PH3* → PH2* + H* on Rh(111) | harmonic transition-state theory on optB88-vdW//rev-vdW-DF2 (remark: the same calculation in rev-vdW-DF2 missed its lab check on barriers; the saddle is mainly another motion than the bond's breaking) | log10 of the forward rate constant in s⁻¹ (200 °C): 10.7 | log10 of the forward rate constant in s⁻¹ (300 °C): 10.9 | log10 of the forward rate constant in s⁻¹ (400 °C): 11.1 | log10 of the backward rate constant in s⁻¹ (300 °C, per site at unit coverages): 5.2 | log10 of the reaction probability per collision from the gas (300 °C): 0.0
the reaction CH3CH(CH3)OH* → CH3CH(CH3)O* + H* on Si-terminated C54-TiSi2(111) | rev-vdW-DF2 | O-H distance in the transition state (breaking bond): 1.31 Å | magnitude of the transition state's imaginary frequency (rigid slab): 1307 cm-1 | net Bader charge on the adsorbate in the transition state: -0.55 e | zero-point correction to the forward barrier: -0.18 eV